DFT results

Ga₄InPSb₄ [R3m], neutral gallium self-interstitial, periodic cell with 30 atoms
functional: HISS
near-Fermi-level density of states (DOS, window half-width ≈ 0.4 eV): 0.169 states/eV per atom

Zr-Au-Cu compound ZrAuCu [I4mm], (100) slab, 3.4 Å thick layer
functional: r²SCAN
theoretical band-gap energy: 0.00 eV

BeZnSe₂ (beryllium zinc selenide) [P-4m2], selenium-site chlorine, 1/16 substitution
functional: PBEsol
substitution energy: 1.76 eV

Bi4Sb2S2Te7 [P1], sheet, 1 layer
functional: LDA
remark: doubtful
electron affinity (EA): 4.92 eV